First-principles data

When CaPbSnSrTe4 (P2/m, #10) (+1% uniaxial strain along [010]) is calculated with DFT-r2SCAN, the calculated E_g^dir is 1.538 eV. When ThSi2-type YSi2 (I41/amd) is calculated with DFT (LDA) (remark: doubtful: it includes the strain energy of another functional's geometry), the formation energy per atom is -0.6 eV atom⁻¹. Experimentally, NbO2 (I41/a) has a band gap of 0.88 eV. When NbO2 (Pa-3) is calculated with DFT-HSE06, the calculated electronic band gap is 0.0 eV. We ran DFT-PBEsol on ZrTi2Pt (Ama2) and found that its calculated electronic band gap is 0.0 eV.